Sr2PdAlO6 (space group R-3m) by r2SCAN -> DOS(EF) 0.21 per eV per atom
tetragonal niobium diboride (space group I4_1/amd) by r2SCAN -> DOS(EF) 0.33 per eV per atom
Cu3Ir3S8 (space group R-3m) by r2SCAN -> DOS(EF) 0.62 per eV per atom
orthorhombic IrNi5Ge2 (space group Pbam) by r2SCAN -> DOS(EF) 0.56 per eV per atom
Co5Zn2GaB2 (space group P4/mbm) by r2SCAN -> DOS(EF) 0.39 per eV per atom
monoclinic MoNb2Ti3 (space group P2_1/m) by r2SCAN -> DOS(EF) 1.07 per eV per atom
Zr6NiSi2 (space group P-62m) by r2SCAN -> DOS(EF) 0.97 per eV per atom
rhombohedral Pd9Sc2Sr (space group R-3m) by r2SCAN -> DOS(EF) 0.76 per eV per atom